## N_O in a-InGaZnO₄, relative to half a molecule each of N₂ and O₂, electron chemical potential at the CBM, O site with original nearest neighbours Ga at 1.83, 1.85 Å and Zn at 1.96 Å
HISS results
remark: a learned potential made the glass; not checked against measurements, and a related check on crystals missed; one site in one model
defect formation energy E^f[X^q] for q = +1: 6.49 eV
defect formation energy E^f[X^q] for q = -1: 3.83 eV

## molecule of H₂ occupying an interstice in an amorphous oxide of In and Zn in the atomic ratio 1:1, mean for sites next to voids, Fermi energy at the conduction band edge, with respect to gaseous H₂
HISS results
remark: a learned potential made the glass; not checked against measurements
energy to form the defect with net charge 0 and H₂ intact: 0.21 eV

## MoH(cyclo[CCHCHCHCH])(CO)3 adsorbed on Mo(110)
RPBE//rev-vdW-DF2 results
remark: the same calculation in rev-vdW-DF2 missed its lab check; some starts fell apart, so it may be short-lived
formation energy relative to Mo(s), CH₄(g), H₂O(g) and H₂(g): 10.08 eV

## interstitial F in amorphous In-Zn oxide (In:Zn = 2:1), at a site where it rests at charge -1 as a fluoride ion, with F bonded to In at 2.08 Å, In at 2.10 Å, Fermi level at the conduction band minimum, against ½F2
HISS results
remark: a learned potential made the glass; not checked against measurements; one site in one model
defect formation energy E^f[X^q] for q = -1: -3.21 eV

## CH₃C(C)CH₂/NiAl(110) with mixed Al/Ni termination
RPBE//rev-vdW-DF2 results
remark: the same calculation in rev-vdW-DF2 missed its lab check
formation energy (reference species: CH₄(g), H₂(g)): 5.61 eV

## Ni(CH3CH(CH2)NCHCHNCH(CH3)CH3)(iPr-dad) adsorbed on Ni-terminated δ-Ni2Si(100) (axes b < a < c), iPr-dad: 1,4-diisopropyl-1,4-diazabutadiene
optB88-vdW//rev-vdW-DF2 results
remark: the same calculation in rev-vdW-DF2 missed its lab check
formation energy relative to Ni(s), CH₄(g), NH₃(g) and H₂(g): 12.51 eV

## CH₃C(O)CHC(CH₂)O/CoSi(100) with mixed Co/Si termination
rev-vdW-DF2 results
remark: this method missed its lab check
formation energy referenced to gas-phase CH₄, H₂O and H₂: 3.93 eV

## adsorbed CCHC(C)CO on Ru(101̄1)
r2SCAN+rVV10//rev-vdW-DF2 results
remark: the same calculation in rev-vdW-DF2 missed its lab check
formation energy referenced to gas-phase CH₄, H₂O and H₂: 6.01 eV

## adsorbed SiC on Ir(211)
r2SCAN+rVV10//rev-vdW-DF2 results
remark: the same calculation in rev-vdW-DF2 missed its lab check
formation energy referenced to gas-phase CH₄, SiH₄ and H₂: -0.42 eV

## Al(iPr-amd)(CH3) adsorbed on Al-terminated θ-CuAl2(001), iPr-amd: N,N'-diisopropylacetamidinate
r2SCAN+rVV10//rev-vdW-DF2 results
remark: the same calculation in rev-vdW-DF2 missed its lab check
formation energy relative to Al(s), CH₄(g), NH₃(g) and H₂(g): 5.89 eV

## CH2NCH2 adsorbed on Al/Co-terminated CoAl(110)
rev-vdW-DF2 results
remark: this method missed its lab check
formation energy referenced to gas-phase CH₄, NH₃ and H₂: 1.78 eV

## HCO adsorbed on Ru/Si-terminated CsCl-type RuSi(110)
rev-vdW-DF2 results
remark: this method missed its lab check
formation energy referenced to gas-phase CH₄, H₂O and H₂: 1.70 eV

## MoO(HCl)NCl₂ on Mo/N-terminated β-Mo₂N(001)
rev-vdW-DF2 results
remark: this method missed its lab check; some starts fell apart, so it may be short-lived
E_f [Mo(s)/HCl(g)/NH₃(g)/H₂O(g)/H₂(g) references]: -4.78 eV

## SiH₂ on tetragonal WSi₂(112) with Si termination
r2SCAN+rVV10//rev-vdW-DF2 results
remark: the same calculation in rev-vdW-DF2 missed its lab check
formation energy (reference species: SiH₄(g), H₂(g)): -0.78 eV

## Ta(CH₃)(NH)Cl₂ adsorbed on the N termination of epsilon-TaN(101̄1)
optB88-vdW//rev-vdW-DF2 results
remark: the same calculation in rev-vdW-DF2 missed its lab check; some starts fell apart, so it may be short-lived
E_f [Ta(s)/CH₄(g)/HCl(g)/NH₃(g)/H₂(g) references]: -5.78 eV

## C2H5 adsorbed on Rh(111)
optB88-vdW//rev-vdW-DF2 results
remark: the same calculation in rev-vdW-DF2 missed its lab check
formation energy (reference species: CH₄(g), H₂(g)): 0.91 eV